NiFe3B2(110) in Fmm2, #42 (7.2 Å film) was studied in PBEsol, where its density of states N(E) averaged over approximately E_F ± 0.2 eV equals 0.685 states/eV per atom, its spin polarisation of the electronic states near the Fermi level equals -32.37 % and its maximum site-projected spin moment equals 2.639 μ_B.
Within PBEsol, a (010) film of NiCoSi2 (about 12 Å thick (on the ordered crystal's own axes), with Ru for the outermost Co) is found to have a density of states N(E) averaged over approximately E_F ± 0.2 eV of 0.364 states/eV per atom.